{"formula": "Ti2Sn2S5Se3", "sg": "Pm", "case": "on the lattice of Zr2Sn2S5Se3", "xc": "rev-vdW-DF2", "DOS within ~0.4 eV of EF [states/eV per atom]": 0.327}
{"formula": "Co2Al13Cd", "sg": "Amm2", "case": "(001) plane strained biaxially by -1%", "xc": "DFT (PBE)", "DOS within ~0.4 eV of EF [states/eV per atom]": 0.400, "ΔE vs. the undeformed cell [meV/atom]": 1.495, "mean biaxial stress (tension positive) [GPa]": -1.520}
{"formula": "S", "sg": "Pmma", "xc": "DFT-LDA", "DOS within ~0.4 eV of EF [states/eV per atom]": 0.416}
{"formula": "Pb3ZrNb2O9", "sg": "P4/mmm", "xc": "AM05", "DOS within ~0.4 eV of EF [states/eV per atom]": 0.301}
{"formula": "ZrTiSn2Te8", "sg": "P2/m", "xc": "DFT-LDA", "DOS within ~0.4 eV of EF [states/eV per atom]": 0.579}
{"formula": "Hf5Si3", "sg": "P63/mcm", "xc": "optB86b-vdW", "remark": "doubtful: the average over energy may be far from the value at the Fermi level itself, and can even change the other way", "DOS within ~0.4 eV of EF [states/eV per atom]": 0.481}
{"formula": "K2TlInO2Se2", "sg": "Pmm2", "xc": "DFT (PBEsol)", "DOS within ~0.4 eV of EF [states/eV per atom]": 0.205}
{"formula": "SnZnO2", "sg": "P4mm", "case": "at 1 GPa", "xc": "DFT-LDA", "DOS within ~0.4 eV of EF [states/eV per atom]": 0.128}